| formula | space group | case | functional | remark | result |
|---|---|---|---|---|---|
| NaSrAs | P-62m | (10-10) surface, 6.7 Å film | PBE0@PBE | - | computed bandgap energy 1.46 eV |
| (100)-oriented tetragonal Mn2As surface | P4/nmm | 3.6-Å-thick slab | PBEsol | - | average nearest-neighbour interatomic distance 2.439 Å; slab thickness between the outermost nuclei 2.237 Å; shortest interatomic distance d_min 2.416 Å |
| (110)-oriented tetragonal MnNiAl2 surface | P4/mmm | 3.9-Å-thick slab | LDA | - | E_surf 2.12 J/m² |
| (111)-oriented diamond-cubic Ge surface | Fd-3m | film thickness: 16.4 Å, termination: H | WC | - | E_vac − E_CBM 4.07 eV |
| GeSi15 | Cm | neutral Ge interstitial, 48-atom cell, Si-rich | MACE-MPA-0 (machine-learned potential) | - | E_f 0.17 eV |
| Cd3Zn2S3Se2 | R3m | (11-20) surface, 6.1 Å film | PBEsol | - | E_vac − E_CBM 4.00 eV |
| monoclinic In4TeSe2S | Cm | - | PBE+D3(BJ) | - | computed min. direct gap 0.356 eV |
| orthorhombic Ta2C | Pbcn | - | PBEsol | - | N(E) within ~0.4 eV of E_F 0.362 states/eV per atom |
| (110)-oriented tetragonal NbNO surface | I41md | 4.2-Å-thick slab | PBEsol | doubtful: it includes the strain energy of another functional's geometry | E_surf 1.62 J/m² |
| monoclinic Ga5AlSbAs5 | P2 | - | r2SCAN | - | formation enthalpy -0.43 eV per atom |
| 3R-ZnIn2S4 | - | two-dimensional crystal, 2 monolayers | LDA | doubtful | electron work function 7.26 eV |
| Si5C3Ge2 | C2 | - | LDA | doubtful | harmonic average of the effective mass of holes over crystal directions 0.524 mₑ |
| (100)-oriented monoclinic FeNi4 surface | C2/m | 10.8-Å-thick slab | PBE | - | average nearest-neighbour interatomic distance 2.447 Å; slab thickness between the outermost nuclei 9.850 Å; shortest interatomic distance d_min 2.411 Å |
| (11-20)-oriented rhombohedral Pb4S3Se surface | R-3m | 8.6-Å-thick slab | SevenNet-l3i5 (machine-learned potential) | - | E_surf 0.22 J/m² |
| monoclinic Bi4AsTe4Br | C2/m | - | PBE+D3(BJ) | - | a-axis lattice constant 19.80 Å; b 4.305 Å; cell parameter along the c axis 7.526 Å; theoretical density 7.822 g/cm³; average nearest-neighbour interatomic distance 3.046 Å; lattice parameter β (conventional cell) 96.52 ° |
| TaNbC2 | R-3m | (11-20) surface, 9.5 Å film | RPBE | doubtful: it includes the strain energy of another functional's geometry | E_surf 2.84 J/m² |